optB88-vdW on rev-vdW-DF2 geometries predicts that an ordered monolayer of the carboxylic acid C12H25NO2 (R-COOH → RCOO* + ½ H2, R = 11-aminoundecyl) on clean tungsten (110) surface (4.04 molecules per nm², 2 per cell) (remark: not checked against measurements; noisy by about 0.05 eV) has a work function of the uncoated surface of 5.07 eV.
DFT (r2SCAN) gives Ga substituting for As near the interface of Al$_2$O$_3$ with As-terminated GaAs(001) (1.5 Å into the GaAs from interface 2, the lower As-terminated (001) face of GaAs against Al2O3, at a site bonded to 1 Al + 1 As + 2 Ga, Fermi level at the VBM of GaAs, against α-Ga and grey As) (remark: one site in one model; not checked against measurements) a formation energy (charge -1) of 1.51 eV and a formation energy (charge -2) of 2.16 eV.
r²SCAN+rVV10//rev-vdW-DF2 gives surface-bound CH$_3$NH$_2$ on aluminum-terminated NiAl(100) (remark: the same calculation in rev-vdW-DF2 missed its lab check) an adsorption energy (negative if bound) of -1.60 eV and a formation energy (against CH4(g), NH3(g) and H2(g)) of -0.45 eV.
hybrid DFT (HSE06) gives the complex formed by nitrogen incorporated on the oxygen sublattice and nitrogen incorporated on the oxygen sublattice (N$_\text{O}$–N$_\text{O}$) in hexagonal La$_2$O$_3$ (charge +3, spin 1/2, on the O site with 4 La at a mean 2.39 Å and the O site with 4 La at a mean 2.39 Å, about Ci symmetry, nucleus: La with 6 O at 2.34 to 2.71 Å and 1 N at 2.98 Å, 2.98 Å from the atom with the most spin, mean of 2 alike) (remark: the isotropic part lacks core polarization) a principal ¹³⁹La hyperfine value (smallest in size) of -3.21 MHz, a principal ¹³⁹La hyperfine value (middle in size) of -3.70 MHz and a principal ¹³⁹La hyperfine value (largest in size) of -4.15 MHz.
PBEsol on r²SCAN geometries predicts that germanium diffusion via vacancies in Al$_3$Ru$_2$ (space group I4/mmm, no. 139) (on Al's site, paired with a vacancy of Al) (remark: not checked against measurements) has a solute-vacancy binding energy (positive if they attract) of 0.15 eV.
ωB97M-V/SMD//B3LYP-D4 predicts that Ge-Ge bond cleavage in Ge(GeH$_3$)(OH)$_2$-GeH$_3$ (a cluster model of germanium) by HF$_2$⁻ in aqueous solution (4 further explicit waters, etchant at 1 mol/L, associative path) (remark: this method missed its lab check) has a Gibbs energy of the reactant complex relative to the separated reactants (25 °C) of 17.4 kJ/mol, a Gibbs energy of the first transition state relative to the separated reactants (Ge-F forms, 25 °C) of 64.0 kJ/mol, a Gibbs energy of the first intermediate relative to the separated reactants (adduct, 25 °C) of 34.9 kJ/mol, a Gibbs energy of the second transition state relative to the separated reactants (Ge-Ge breaks and H transfer, 25 °C) of 109.7 kJ/mol, a Gibbs energy of the second intermediate relative to the separated reactants (with the bond broken and a new group on the center, 25 °C) of 107.4 kJ/mol and a Gibbs energy of the third transition state relative to the separated reactants (H transfer, 25 °C) of 118.1 kJ/mol.
hybrid DFT (HSE06) gives the complex formed by tellurium at a substitutional site and selenium at a substitutional site (Te$_\text{Si}$–Se$_\text{Si}$) in diamond cubic Si (in its lowest form at each charge) a change in formation energy at a hydrostatic volume change of -1.5% (charge 0) of 139 meV, a change in formation energy at a hydrostatic volume change of +1.5% (charge 0) of -139 meV, a change in formation energy at -2% biaxial strain in the (001) plane in the most favourable orientation (charge 0) of 110 meV, a change in formation energy at -1% strain under uniaxial stress along [110] in the most favourable orientation (charge 0) of 22 meV and a change in formation energy at +1% strain under uniaxial stress along [110] in the most favourable orientation (charge 0) of -73 meV.
DFT (r2SCAN) gives interstitial germanium (Ge$_\text{i}$) in TaN (space group P$\bar{6}$m2, no. 187) (remark: not checked against measurements; it pushes an atom of N off its site) a solution energy (against bulk Ge) of 10.19 eV.
ωB97M-V/SMD//B3LYP-D4 with no outer waters gives aqueous [WO(C6H4O2)(OH)(H2O)2] (distorted octahedral, doublet, ligand bound by 2 phenolic O; ligand, in any protonation state: catecholate) a lowest Wiberg bond order from W to the ligand's phenolic O of 0.58, a highest Wiberg bond order from W to the ligand's phenolic O of 0.69, a Wiberg bond order from W to oxo of 1.76, a Wiberg bond order from W to hydroxide of 0.73, a lowest Wiberg bond order from W to water of 0.20 and a highest Wiberg bond order from W to water of 0.34.
r²SCAN with semicore states predicts that a Ga atom (bonded to 4 O at 1.81 to 1.90 Å) (the lower in coupling of 2 such) in amorphous mixed oxide of indium, gallium and zinc in the atomic proportions 1:4:1 (defect-free, quenched sample 5) (remark: such values missed their lab check; a learned potential made the glass) has a quadrupole coupling C_Q of ⁷¹Ga of 10.7 MHz.
DFT (r2SCAN) predicts that an O vacancy holding one H in amorphous SnO2 (charge -1, with H bonded to Sn at 1.79 Å, Sn at 2.11 Å, and 2.40 Å from the nearest O) (remark: a learned potential made the glass; this method's wavenumbers just missed their lab check) has a highest harmonic wavenumber of H of 1610 cm-1 and a Bader charge of H of -0.43 e.
HSE06 on r²SCAN+rVV10 geometries predicts that Zn/W co-substituted GaN in the layered hexagonal phase, kept flat, with cation-site fractions of 37.5% and 12.5%, respectively (stress-free, one quasi-random Ga24Zn18W6N48 cell) (remark: not checked against measurements; a structure has almost no gap, so the k-mesh may be too coarse; an electronic state is unsure) has an energy relative to the wurtzite phase of 215.5 meV per formula unit.